Relaxed structures from a DFT study of interstitial H in amorphous In-Hf oxide (In:Hf = 5:1)

They can include metastable forms and reference structures, such as a clean host or a free molecule. Learned potentials proposed many of the starting structures, and made any amorphous part.

A periodic cell (HHf10In50O95, charge +1), relaxed in r2SCAN:
156
Lattice="12.6233 0 0 0 12.6233 0 0 0 12.6233" pbc="T T T"
O 3.006 0.161 0.084
O 11.813 7.289 0.091
O 9.923 5.311 0.232
In 7.528 8.895 0.162
O 2.415 4.197 0.283
O 3.385 7.154 0.294
O 3.949 10.128 0.259
In 7.859 5.633 0.443
In 1.344 7.023 0.538
O 10.791 10.283 0.498
In 11.578 12.283 0.486
In 3.111 2.259 0.616
In 10.207 3.045 0.608
O 5.625 5.058 0.765
Hf 6.182 2.952 0.897
In 7.743 12.213 1.033
In 2.133 10.972 1.105
O 1.122 1.871 1.207
O 8.279 3.167 1.329
In 0.576 3.9 1.266
O 9.07 7.848 1.335
O 1.088 9.051 1.35
O 6.109 8.139 1.688
O 8.163 10.316 1.702
O 10.97 1.199 1.804
In 4.661 6.522 1.81
O 5.7 11.745 1.75
O 4.672 1.793 1.862
In 10.504 6.282 2.048
O 11.287 4.026 2.239
O 0.973 5.789 2.198
O 0.413 11.64 2.157
Hf 9.931 9.442 2.271
In 4.932 9.804 2.284
O 8.269 5.796 2.537
O 6.268 3.407 2.923
O 3.314 10.963 2.926
O 8.214 0.17 2.957
In 0.504 0.888 2.991
O 11.305 8.002 2.996
In 4.438 0.229 3.21
O 3.366 7.349 3.258
In 0.319 9.515 3.262
In 8.193 3.933 3.426
In 7.392 7.482 3.53
O 10.98 10.598 3.592
In 10.028 0.693 3.682
O 0.623 2.796 3.91
O 5.653 6.18 3.907
O 2.436 0.736 4.003
O 3.072 4.277 3.988
Hf 1.94 6.029 4.013
O 8.64 9.151 4
In 7.717 11.135 4.142
O 10.457 5.614 4.179
O 5.754 9.107 4.188
Hf 11.55 3.917 4.338
O 9.65 2.708 4.393
In 5.219 4.096 4.565
O 5.841 12.139 4.623
O 11.83 0.413 4.736
O 0.956 7.858 4.714
Hf 2.377 2.633 5.029
O 0.381 5.179 4.984
Hf 4.536 7.554 5.05
O 4.392 2.186 5.108
In 11.63 7.055 5.146
O 0.645 10.438 5.167
O 9.425 11.998 5.348
O 7.374 4.118 5.437
O 7.875 6.933 5.64
In 1.973 11.928 5.649
O 3.051 6.365 5.728
Hf 11.139 10.869 5.688
O 3.692 9.227 5.843
O 10.867 8.828 5.922
In 5.295 10.546 5.927
O 7.381 10.405 6.171
O 11.387 3.288 6.29
In 8.684 8.753 6.274
O 1.479 1.198 6.422
In 8.742 2.76 6.41
O 3.877 12.129 6.435
In 5.389 1.003 6.483
In 1.753 8.806 6.547
O 7.399 1.161 6.645
In 11.942 1.266 6.73
O 5.157 4.62 6.704
O 5.518 7.24 6.844
O 2.178 3.6 6.868
Hf 6.906 5.634 6.924
O 11.801 6.218 7.11
O 12.103 11.847 7.235
In 8.371 12.021 7.347
In 0.167 4.383 7.546
O 9.789 10.413 7.462
O 9.867 1.227 7.573
In 3.381 5.338 7.608
O 2.214 10.72 7.595
O 8.702 4.407 7.753
O 5.753 11.571 7.919
O 2.748 7.573 8.085
O 9.195 7.662 8.1
O 0.296 8.923 8.105
O 4.109 1.378 8.277
In 10.231 5.811 8.345
In 2.07 1.931 8.38
H 9.896 1.516 8.494
O 12.618 2.266 8.502
In 10.877 8.874 8.526
In 4.738 8.198 8.565
Hf 3.766 11.76 8.592
O 1.642 5.251 8.836
In 0.512 10.962 8.833
O 6.817 5.778 9.019
O 6.667 8.907 8.996
In 1.066 7.268 9.445
O 1.912 12.476 9.42
O 7.014 2.278 9.527
O 11.568 4.564 9.487
O 8.286 11.963 9.571
O 4.158 10.013 9.655
O 4.183 4.335 9.759
O 11.555 7.295 9.845
In 6.413 10.795 9.809
In 8.136 4.069 9.86
In 7.941 7.493 9.882
In 4.981 2.208 10.031
O 11.49 10.283 10.114
O 9.347 5.822 10.307
O 4.385 7.156 10.335
O 4.919 12.556 10.344
In 11.676 2.636 10.353
O 2.065 2.389 10.481
In 2.302 4.46 10.813
In 8.116 1.093 10.864
O 9.575 2.636 10.857
In 9.627 10.869 10.932
In 5.478 5.533 11.038
O 1.497 8.645 11.017
O 8.844 9.015 11.058
In 1.427 0.508 11.347
Hf 11.298 5.824 11.316
O 0.881 5.924 11.311
O 12.006 0.868 11.367
In 3.558 8.695 11.448
O 7.074 4.185 11.65
O 6.978 7.057 11.773
O 6.699 10.737 11.896
O 4.745 2.729 12.004
In 12.363 9.309 12.03
O 11.908 3.829 12.129
O 0.702 11.261 12.108
O 9.361 12.493 12.202
In 4.975 12.041 12.373
O 6.794 1.092 12.542

A periodic cell (HHf10In50O95, charge +1), relaxed in HSE06:
156
Lattice="12.6233 0 0 0 12.6233 0 0 0 12.6233" pbc="T T T"
O 11.836 7.354 0.021
O 2.998 0.171 0.108
In 7.544 8.888 0.137
O 2.44 4.152 0.241
O 9.967 5.347 0.299
O 3.384 7.165 0.308
O 3.921 10.123 0.259
In 7.899 5.603 0.427
In 1.339 7.077 0.496
O 10.812 10.338 0.479
In 11.621 12.313 0.497
In 3.128 2.243 0.675
O 5.651 5.072 0.74
Hf 6.201 2.944 0.896
In 10.283 3.058 0.857
In 7.762 12.227 1.001
In 2.118 10.98 1.118
In 0.613 3.961 1.208
O 1.156 1.957 1.324
O 9.089 7.872 1.341
O 8.319 3.211 1.364
O 1.078 9.084 1.386
O 8.203 10.327 1.586
O 6.109 8.162 1.675
O 5.715 11.74 1.716
O 10.954 1.211 1.836
In 4.683 6.536 1.79
O 4.697 1.788 1.903
O 1.051 5.817 2.141
In 10.451 6.309 2.117
O 0.41 11.73 2.115
Hf 9.932 9.472 2.247
O 11.394 4.085 2.304
In 4.94 9.817 2.268
O 8.243 5.834 2.536
O 8.261 0.122 2.935
O 6.271 3.442 2.919
O 3.333 10.977 2.9
In 0.521 0.916 3.042
O 11.298 8.003 2.993
In 4.447 0.207 3.201
O 3.389 7.348 3.248
In 0.312 9.476 3.289
In 8.164 4 3.466
In 7.371 7.529 3.521
O 11.018 10.583 3.584
In 10.018 0.724 3.716
O 5.654 6.189 3.904
O 2.458 0.733 4.033
O 0.607 2.777 4.03
O 3.056 4.275 4.015
Hf 1.95 6.043 3.982
O 8.616 9.208 3.957
O 10.415 5.618 4.215
O 5.745 9.11 4.174
In 7.721 11.165 4.175
O 9.621 2.737 4.412
Hf 11.56 3.936 4.401
In 5.198 4.102 4.56
O 5.837 12.119 4.61
O 0.955 7.875 4.726
O 11.808 0.424 4.753
O 0.359 5.243 4.916
Hf 4.536 7.566 5.039
Hf 2.379 2.626 5.069
O 4.402 2.212 5.162
In 11.635 7.042 5.17
O 0.652 10.461 5.157
O 9.431 11.998 5.349
O 7.333 4.122 5.443
O 7.851 6.98 5.624
O 3.031 6.396 5.716
Hf 11.151 10.866 5.668
In 1.989 11.925 5.662
O 3.695 9.238 5.831
O 10.859 8.817 5.897
In 5.304 10.542 5.934
O 7.39 10.413 6.184
O 11.438 3.29 6.332
In 8.695 8.762 6.276
O 1.467 1.179 6.439
In 8.686 2.749 6.414
O 3.888 12.114 6.437
In 5.368 1.003 6.516
In 1.776 8.795 6.556
O 7.375 1.131 6.652
O 5.127 4.668 6.694
In 11.924 1.273 6.761
O 5.505 7.267 6.843
O 2.152 3.602 6.897
Hf 6.889 5.663 6.907
O 11.794 6.158 7.114
O 12.077 11.857 7.231
In 8.418 12.028 7.348
O 9.807 10.395 7.447
O 9.841 1.277 7.576
In 0.161 4.351 7.64
In 3.347 5.359 7.569
O 2.203 10.709 7.583
O 8.681 4.435 7.697
O 5.718 11.503 7.937
O 2.748 7.561 8.101
O 9.216 7.647 8.1
O 0.296 8.912 8.104
O 4.092 1.34 8.276
In 2.068 1.89 8.371
In 10.231 5.784 8.361
H 9.787 1.634 8.488
In 10.878 8.861 8.533
O 0.016 2.245 8.553
In 4.747 8.161 8.592
Hf 3.764 11.73 8.605
In 0.489 10.96 8.792
O 1.664 5.259 8.863
O 6.825 5.777 8.999
O 6.673 8.857 9.008
O 1.879 12.441 9.402
O 6.854 2.281 9.539
O 11.586 4.553 9.519
In 1.058 7.254 9.456
O 8.255 11.917 9.54
O 4.144 9.971 9.66
In 8.07 4.028 9.771
O 4.203 4.349 9.821
O 11.56 7.265 9.822
In 6.416 10.738 9.791
In 7.964 7.467 9.884
In 4.855 2.2 10.076
O 11.486 10.284 10.098
O 9.514 2.443 10.18
In 11.577 2.593 10.341
O 9.345 5.771 10.309
O 4.436 7.157 10.373
O 4.849 12.534 10.359
O 2.249 2.333 10.453
In 8.047 1.071 10.766
In 2.319 4.431 10.803
In 9.629 10.881 10.936
O 8.844 9.031 11.033
In 5.506 5.516 11.066
O 1.505 8.547 11.076
In 1.474 0.49 11.319
Hf 11.3 5.822 11.328
O 12.081 0.911 11.433
O 0.844 5.826 11.358
In 3.573 8.684 11.454
O 7.136 4.168 11.643
O 7.029 7.037 11.779
O 6.66 10.709 11.859
In 12.364 9.345 12.013
O 4.763 2.706 12.063
O 0.739 11.247 12.084
O 9.353 12.537 12.132
O 11.788 3.744 12.154
In 4.953 11.993 12.361
O 6.849 1.12 12.538

A periodic cell (HHf10In50O95, charge -1), relaxed in r2SCAN:
156
Lattice="12.6233 0 0 0 12.6233 0 0 0 12.6233" pbc="T T T"
O 3.005 0.168 0.131
O 11.813 7.24 0.07
In 7.625 8.993 0.103
O 9.905 5.281 0.247
O 2.415 4.179 0.262
O 3.412 7.142 0.318
O 3.932 10.131 0.287
In 7.866 5.745 0.463
In 1.361 7.008 0.487
In 11.513 12.242 0.496
In 10.193 3.016 0.613
In 3.147 2.268 0.663
O 10.876 10.228 0.665
O 5.662 5.093 0.802
Hf 6.221 2.971 0.937
In 7.775 12.21 1.035
In 2.116 10.962 1.113
In 0.562 3.892 1.224
O 1.185 1.906 1.308
O 9.091 7.837 1.26
O 8.292 3.131 1.404
O 1.098 9.019 1.359
O 6.143 8.147 1.7
O 8.177 10.31 1.737
In 4.684 6.543 1.837
O 5.716 11.744 1.771
O 10.969 1.17 1.851
O 4.706 1.791 1.905
In 10.511 6.226 2.055
O 11.299 4.024 2.238
O 1.005 5.778 2.156
O 0.417 11.623 2.172
Hf 9.933 9.392 2.302
In 4.955 9.804 2.284
O 8.265 5.828 2.56
O 3.32 10.941 2.922
O 8.208 0.157 2.978
In 0.477 0.868 3.011
O 6.28 3.442 2.959
O 11.284 7.92 3.018
In 4.405 0.208 3.228
O 3.367 7.347 3.273
In 0.333 9.482 3.259
In 8.211 3.967 3.478
In 7.367 7.492 3.573
O 11.033 10.493 3.632
In 10.011 0.7 3.728
O 0.601 2.773 3.945
O 5.648 6.168 3.94
O 2.409 0.709 4.037
O 3.055 4.261 4.004
Hf 1.929 6.012 3.985
O 8.632 9.135 4.035
O 10.395 5.556 4.206
O 5.75 9.089 4.216
In 7.694 11.126 4.164
O 9.652 2.705 4.417
Hf 11.535 3.881 4.362
In 5.208 4.075 4.597
O 5.801 12.107 4.634
O 0.94 7.832 4.698
O 11.821 0.37 4.764
O 0.345 5.202 4.912
Hf 2.34 2.61 5.044
O 4.364 2.173 5.107
In 11.601 7.015 5.141
Hf 4.52 7.534 5.07
O 0.666 10.383 5.176
O 9.439 11.908 5.311
O 7.387 4.108 5.48
O 3.02 6.354 5.731
O 7.857 6.945 5.684
Hf 11.158 10.828 5.694
In 1.88 11.934 5.72
O 3.683 9.205 5.853
O 10.855 8.784 5.977
In 5.277 10.535 5.962
O 7.381 10.446 6.208
O 11.461 3.286 6.308
In 8.65 8.784 6.324
O 1.406 1.214 6.439
O 3.805 12.118 6.44
In 5.329 0.971 6.491
In 8.733 2.709 6.488
In 1.759 8.757 6.532
O 7.32 1.143 6.62
O 5.151 4.601 6.721
In 11.821 1.228 6.826
O 2.176 3.587 6.881
O 5.489 7.21 6.86
Hf 6.905 5.623 6.953
O 11.777 6.16 7.096
O 12.192 11.781 7.205
In 8.509 12.151 7.35
O 9.836 1.252 7.496
O 9.819 10.411 7.533
In 0.147 4.33 7.612
In 3.371 5.319 7.613
O 2.215 10.654 7.651
O 8.661 4.413 7.789
O 5.626 11.451 7.935
O 2.769 7.513 8.107
O 9.195 7.635 8.1
O 0.342 8.823 8.08
O 4.096 1.344 8.276
In 2.061 1.884 8.376
In 10.218 5.77 8.355
In 10.93 8.771 8.476
O 0.011 2.216 8.58
In 4.733 8.166 8.594
Hf 3.727 11.724 8.627
O 1.628 5.209 8.852
In 0.502 10.897 8.866
O 6.657 8.875 8.966
O 6.81 5.802 9.05
O 1.85 12.455 9.436
O 11.485 4.459 9.483
In 1.086 7.233 9.476
O 8.044 12.028 9.488
O 6.943 2.323 9.593
O 4.132 9.969 9.717
H 10.653 12.487 9.746
O 4.192 4.353 9.761
O 11.572 7.166 9.79
In 6.387 10.745 9.813
In 8.107 4.076 9.893
In 7.988 7.548 9.894
In 4.891 2.193 10.073
O 11.634 10.038 10.123
In 11.48 2.493 10.305
O 9.337 5.832 10.332
O 4.392 7.142 10.373
O 4.836 12.555 10.371
O 2.299 2.314 10.474
In 9.764 11.094 10.496
In 8.081 1.071 10.849
In 2.307 4.406 10.802
O 8.854 9.254 10.918
O 9.491 2.647 11.011
In 5.496 5.536 11.049
O 1.514 8.542 11.11
Hf 11.295 5.753 11.319
O 0.879 5.859 11.304
In 1.442 0.512 11.372
In 3.583 8.69 11.484
O 12.09 1.02 11.614
O 7.102 4.252 11.705
O 7.017 7.153 11.764
O 6.616 10.722 11.906
O 4.78 2.777 12.054
O 11.885 3.804 12.1
In 12.339 9.283 12.065
O 0.687 11.252 12.1
O 9.34 12.417 12.191
In 4.972 12.048 12.401
O 6.79 1.091 12.564

A periodic cell (HHf10In50O95, charge -1), relaxed in HSE06:
156
Lattice="12.6233 0 0 0 12.6233 0 0 0 12.6233" pbc="T T T"
O 11.836 7.285 0.013
O 2.995 0.163 0.127
In 7.634 8.977 0.088
O 2.416 4.145 0.239
O 9.899 5.315 0.258
O 3.408 7.149 0.313
O 3.911 10.123 0.282
In 7.837 5.698 0.471
In 1.358 7.03 0.464
In 11.532 12.262 0.514
In 10.186 3.044 0.646
In 3.134 2.249 0.671
O 10.895 10.251 0.658
O 5.713 5.044 0.92
Hf 6.199 2.954 0.983
In 7.776 12.192 1.024
In 2.1 10.961 1.118
In 0.568 3.912 1.209
O 9.101 7.843 1.267
O 1.189 1.942 1.359
O 8.276 3.222 1.393
O 1.097 9.032 1.383
O 6.129 8.148 1.701
O 8.19 10.295 1.674
O 5.711 11.737 1.746
O 10.919 1.201 1.828
In 4.691 6.545 1.806
O 4.67 1.798 1.946
O 1.054 5.783 2.118
In 10.446 6.221 2.092
O 0.408 11.686 2.135
O 11.315 4.05 2.245
Hf 9.935 9.397 2.279
In 4.957 9.807 2.268
O 8.242 5.851 2.574
O 3.329 10.946 2.896
O 8.238 0.113 2.961
In 0.499 0.882 3.036
O 6.304 3.349 3.036
O 11.274 7.9 3.009
In 4.404 0.186 3.218
O 3.392 7.324 3.26
In 0.326 9.443 3.272
In 8.193 4.002 3.504
In 7.349 7.516 3.575
O 11.062 10.466 3.622
In 10.006 0.729 3.721
O 0.596 2.768 3.985
O 3.05 4.26 4.033
Hf 1.935 6.011 3.964
O 5.662 6.16 3.975
O 8.614 9.166 4.01
O 2.423 0.703 4.063
O 10.365 5.55 4.225
O 5.732 9.087 4.203
In 7.706 11.145 4.19
O 9.628 2.719 4.422
Hf 11.529 3.885 4.369
In 5.2 4.074 4.607
O 5.797 12.095 4.619
O 11.807 0.384 4.746
O 0.939 7.84 4.697
O 0.322 5.233 4.851
Hf 2.338 2.605 5.071
In 11.6 7.004 5.138
Hf 4.521 7.535 5.06
O 4.357 2.201 5.176
O 0.683 10.399 5.159
O 9.449 11.912 5.299
O 7.387 4.126 5.51
O 3.001 6.378 5.719
O 7.85 6.981 5.686
Hf 11.167 10.829 5.67
In 1.895 11.934 5.736
O 3.699 9.207 5.871
O 10.857 8.775 5.957
In 5.284 10.537 5.959
O 7.386 10.447 6.21
O 11.498 3.279 6.307
In 8.667 8.795 6.315
In 5.318 0.974 6.512
O 1.41 1.202 6.46
In 8.698 2.707 6.496
In 1.771 8.758 6.527
O 3.82 12.116 6.45
O 7.303 1.128 6.644
O 5.131 4.643 6.722
In 11.821 1.233 6.821
O 2.149 3.586 6.899
Hf 6.895 5.648 6.945
O 5.485 7.234 6.862
O 11.76 6.114 7.078
O 12.182 11.79 7.186
In 8.534 12.153 7.351
O 9.831 1.257 7.452
O 9.831 10.403 7.505
In 3.334 5.333 7.574
O 2.206 10.663 7.636
In 0.132 4.311 7.657
O 8.661 4.407 7.807
O 5.613 11.408 7.944
O 2.764 7.511 8.104
O 9.21 7.644 8.101
O 0.347 8.822 8.062
O 4.094 1.336 8.303
In 2.055 1.875 8.388
In 10.217 5.771 8.356
In 10.943 8.77 8.462
O -0.001 2.205 8.596
In 4.723 8.184 8.584
Hf 3.729 11.715 8.636
In 0.489 10.902 8.83
O 1.636 5.214 8.855
O 6.822 5.819 9.039
O 6.647 8.859 9.003
O 1.84 12.438 9.427
O 11.478 4.451 9.495
In 1.089 7.23 9.476
O 8.051 12.025 9.483
O 6.953 2.317 9.625
O 4.11 9.958 9.715
H 10.658 12.462 9.726
O 4.197 4.326 9.78
O 11.583 7.152 9.758
In 6.402 10.738 9.806
In 8.142 4.057 9.904
In 8.014 7.56 9.897
In 4.906 2.184 10.096
O 11.644 10.036 10.099
In 11.498 2.501 10.341
O 9.345 5.834 10.322
O 4.396 7.157 10.359
O 4.835 12.542 10.378
O 2.272 2.309 10.468
In 9.77 11.092 10.504
In 2.322 4.398 10.801
In 8.089 1.063 10.865
In 5.551 5.565 10.896
O 8.864 9.258 10.914
O 9.498 2.64 11.015
O 1.519 8.518 11.118
O 0.881 5.838 11.304
Hf 11.301 5.77 11.321
In 1.452 0.485 11.354
In 3.582 8.687 11.479
O 12.117 1.012 11.62
O 7.057 4.295 11.657
O 7.041 7.142 11.768
O 6.592 10.693 11.888
In 12.344 9.306 12.048
O 4.784 2.711 12.085
O 11.861 3.811 12.12
O 0.703 11.239 12.093
O 9.331 12.405 12.173
In 4.953 12.01 12.389
O 6.828 1.1 12.592

A periodic cell (HHf10In50O95, charge +1), relaxed in r2SCAN:
156
Lattice="12.6233 0 0 0 12.6233 0 0 0 12.6233" pbc="T T T"
O 3.02 0.161 0.073
O 11.846 7.272 0.065
O 9.925 5.318 0.22
In 7.513 8.899 0.154
O 3.944 10.123 0.24
O 2.376 4.189 0.262
O 3.347 7.192 0.278
In 7.857 5.659 0.456
O 10.794 10.263 0.511
In 11.562 12.275 0.48
In 3.132 2.263 0.613
In 10.182 3.068 0.553
In 1.337 6.947 0.602
O 5.613 5.069 0.769
Hf 6.203 2.952 0.898
In 7.752 12.216 1.031
In 2.149 10.984 1.084
O 1.147 1.825 1.208
In 0.547 3.832 1.251
O 9.061 7.818 1.311
O 1.101 9.024 1.285
O 8.286 3.155 1.353
O 6.102 8.137 1.683
O 8.17 10.309 1.694
O 5.702 11.738 1.737
In 4.648 6.536 1.789
O 11.028 1.148 1.861
O 4.686 1.788 1.861
In 10.491 6.237 2.062
O 11.268 3.993 2.215
O 0.953 5.716 2.221
O 0.442 11.573 2.182
Hf 9.921 9.396 2.26
In 4.942 9.804 2.289
O 8.273 5.774 2.553
O 6.277 3.405 2.928
O 3.317 10.947 2.916
O 8.222 0.162 2.954
In 0.489 0.837 3.001
O 11.32 7.959 2.958
In 4.445 0.222 3.207
O 3.355 7.318 3.246
In 0.349 9.491 3.237
In 8.204 3.903 3.458
In 7.384 7.456 3.544
O 11.026 10.513 3.585
In 10.03 0.69 3.712
O 0.609 2.752 3.907
O 5.648 6.163 3.913
O 2.431 0.703 4.006
O 3.064 4.237 3.995
Hf 1.948 5.986 4.022
O 8.642 9.121 3.984
In 7.717 11.115 4.133
O 10.467 5.594 4.179
O 5.777 9.077 4.193
Hf 11.551 3.892 4.332
O 9.688 2.695 4.396
In 5.223 4.067 4.567
O 5.836 12.093 4.61
O 0.958 7.86 4.681
O 11.842 0.322 4.8
Hf 2.363 2.596 5.032
O 0.39 5.16 4.992
O 4.383 2.15 5.086
In 11.639 7.04 5.137
Hf 4.539 7.536 5.051
O 0.649 10.438 5.213
O 9.446 11.909 5.274
O 7.411 4.073 5.467
Hf 11.164 10.827 5.62
In 2.011 11.905 5.649
O 3.048 6.346 5.728
O 7.886 6.911 5.65
O 3.689 9.235 5.782
O 10.839 8.809 5.899
In 5.331 10.52 5.953
O 7.426 10.416 6.192
O 11.412 3.308 6.287
In 8.674 8.747 6.272
O 1.423 1.142 6.436
O 3.89 12.112 6.44
In 5.394 0.992 6.474
In 8.82 2.706 6.497
In 1.777 8.795 6.526
O 7.384 1.153 6.615
O 5.166 4.593 6.691
In 11.867 1.264 6.788
O 5.516 7.222 6.836
O 2.196 3.553 6.863
Hf 6.925 5.599 6.917
O 11.817 6.219 7.104
In 8.5 12.13 7.342
O 9.899 1.196 7.52
In 0.177 4.366 7.528
O 9.891 10.481 7.474
O 12.106 11.771 7.474
In 3.4 5.302 7.605
O 2.261 10.67 7.642
O 8.703 4.427 7.769
O 5.751 11.527 7.919
H 11.283 11.652 7.984
O 2.772 7.551 8.07
O 9.21 7.692 8.098
O 0.303 8.852 8.05
O 4.117 1.361 8.267
In 10.236 5.822 8.329
In 2.067 1.871 8.373
O 0.025 2.276 8.522
In 10.901 8.881 8.518
In 4.755 8.17 8.578
Hf 3.803 11.759 8.6
O 1.644 5.218 8.811
O 6.81 5.779 9.02
O 6.679 8.886 8.986
In 0.841 10.606 9.211
In 1.062 7.227 9.386
O 7.004 2.293 9.539
O 11.554 4.559 9.473
O 1.963 12.414 9.498
O 8.306 11.94 9.577
O 4.188 4.349 9.744
O 4.182 10.001 9.674
O 11.56 7.277 9.824
In 6.45 10.78 9.792
In 8.122 4.077 9.867
In 7.949 7.484 9.881
In 4.957 2.208 10.035
O 11.496 10.239 10.136
In 11.554 2.602 10.28
O 9.353 5.827 10.303
O 4.964 12.56 10.334
O 4.36 7.152 10.351
O 2.195 2.363 10.465
O 1.466 8.947 10.708
In 8.127 1.081 10.83
In 2.295 4.451 10.79
In 9.634 10.851 10.947
O 9.538 2.67 10.982
In 5.474 5.533 11.042
O 8.843 9.003 11.063
Hf 11.299 5.813 11.292
O 0.96 6.024 11.264
In 1.413 0.562 11.366
O 11.997 0.922 11.402
In 3.509 8.716 11.413
O 7.083 4.205 11.671
O 6.968 7.061 11.769
O 6.711 10.734 11.887
O 4.761 2.756 12.009
O 11.933 3.85 12.076
In 12.367 9.283 12.061
O 0.681 11.28 12.1
O 9.382 12.487 12.203
In 4.986 12.03 12.355
O 6.813 1.095 12.533

A periodic cell (HHf10In50O95, charge +1), relaxed in HSE06:
156
Lattice="12.6233 0 0 0 12.6233 0 0 0 12.6233" pbc="T T T"
O 3.011 0.161 0.073
In 7.521 8.888 0.137
O 2.386 4.147 0.237
O 9.937 5.347 0.237
O 3.919 10.124 0.228
O 3.331 7.217 0.273
In 7.858 5.636 0.458
O 10.819 10.28 0.519
In 11.571 12.287 0.501
In 3.137 2.245 0.639
In 10.187 3.092 0.582
In 1.328 6.977 0.577
O 5.615 5.066 0.776
Hf 6.201 2.945 0.912
In 7.754 12.194 1.015
In 2.138 10.988 1.09
In 0.562 3.848 1.235
O 1.17 1.86 1.282
O 9.069 7.817 1.306
O 1.095 9.041 1.304
O 8.289 3.229 1.361
O 8.187 10.291 1.628
O 6.089 8.146 1.67
O 5.703 11.732 1.707
In 4.647 6.55 1.756
O 11.001 1.167 1.855
O 4.681 1.787 1.897
In 10.436 6.226 2.104
O 11.295 4.011 2.225
O 1.01 5.721 2.17
Hf 9.92 9.39 2.239
O 0.439 11.612 2.17
In 4.949 9.81 2.27
O 8.239 5.8 2.56
O 8.254 0.111 2.934
O 11.31 7.934 2.946
O 3.333 10.952 2.884
In 0.502 0.845 3.029
O 6.278 3.401 2.95
In 4.442 0.197 3.195
O 3.376 7.308 3.231
In 0.34 9.477 3.24
In 8.183 3.942 3.481
In 7.36 7.478 3.551
O 11.048 10.48 3.579
In 10.022 0.717 3.711
O 5.651 6.164 3.935
O 2.443 0.691 4.04
O 0.599 2.74 3.96
O 3.051 4.239 4.025
Hf 1.948 5.993 3.992
O 8.621 9.144 3.96
O 10.423 5.585 4.198
O 5.763 9.075 4.178
In 7.727 11.127 4.156
Hf 11.543 3.894 4.342
O 9.654 2.707 4.406
In 5.206 4.074 4.571
O 5.831 12.076 4.594
O 0.952 7.876 4.674
O 11.825 0.329 4.791
O 0.354 5.207 4.905
Hf 4.538 7.543 5.041
O 4.38 2.18 5.138
Hf 2.356 2.588 5.055
In 11.635 7.027 5.131
O 0.661 10.453 5.199
O 9.452 11.909 5.263
O 7.39 4.082 5.488
Hf 11.174 10.826 5.599
O 3.02 6.38 5.711
O 7.867 6.939 5.657
In 2.012 11.906 5.687
O 3.702 9.243 5.792
O 10.833 8.797 5.888
In 5.337 10.525 5.953
O 7.433 10.413 6.194
O 11.457 3.298 6.286
In 8.685 8.75 6.266
In 5.373 0.999 6.492
O 1.419 1.134 6.459
In 8.772 2.703 6.502
In 1.792 8.788 6.517
O 3.899 12.114 6.452
O 7.358 1.135 6.638
O 5.136 4.631 6.693
In 11.859 1.265 6.787
O 5.503 7.239 6.84
O 2.161 3.555 6.875
Hf 6.906 5.618 6.92
O 11.798 6.162 7.08
In 8.521 12.132 7.335
O 12.099 11.774 7.445
O 9.882 1.204 7.473
O 9.908 10.481 7.465
In 0.155 4.336 7.589
In 3.356 5.324 7.555
O 2.26 10.668 7.633
O 8.7 4.421 7.778
O 5.739 11.487 7.928
H 11.279 11.618 7.943
O 0.314 8.84 8.033
O 2.773 7.543 8.073
O 9.223 7.697 8.097
O 4.111 1.359 8.293
In 10.235 5.819 8.33
In 2.057 1.862 8.382
O 0.006 2.25 8.544
In 10.917 8.872 8.496
In 4.756 8.165 8.587
Hf 3.811 11.751 8.612
O 1.658 5.215 8.814
O 6.822 5.787 9.02
O 6.673 8.871 9.01
In 0.853 10.58 9.197
In 1.07 7.219 9.389
O 11.549 4.543 9.484
O 1.954 12.386 9.497
O 7.017 2.292 9.57
O 8.31 11.942 9.568
O 4.17 9.987 9.67
O 4.21 4.327 9.804
O 11.57 7.249 9.776
In 6.466 10.768 9.785
In 8.136 4.073 9.874
In 7.965 7.486 9.881
In 4.974 2.206 10.052
O 11.502 10.232 10.115
In 11.57 2.602 10.318
O 9.361 5.824 10.298
O 4.963 12.55 10.339
O 4.381 7.163 10.362
O 2.162 2.357 10.451
O 1.468 8.944 10.694
In 8.146 1.08 10.843
In 2.313 4.437 10.79
In 9.646 10.849 10.922
O 9.552 2.665 10.996
In 5.501 5.546 11.016
O 8.838 9.019 11.05
Hf 11.31 5.825 11.29
O 0.972 6.007 11.257
In 1.427 0.543 11.351
In 3.506 8.721 11.402
O 12.032 0.942 11.45
O 7.078 4.218 11.66
O 6.998 7.05 11.772
O 6.683 10.714 11.868
O 4.776 2.681 12.038
O 11.921 3.862 12.094
In 12.377 9.318 12.055
O 0.687 11.28 12.102
O 9.387 12.461 12.178
In 4.966 11.996 12.341
O 6.872 1.114 12.56
O 11.877 7.323 12.618
